{"compound": "zinc-blende gallium(III) antimonide", "method": "LAK", "cell volume per atom [Å³/atom]": 30.6}
{"compound": "PtNiSi2", "space_group": "Pmn21", "method": "PET-OMAD-S (machine-learned potential)", "cell volume per atom [Å³/atom]": 13.4}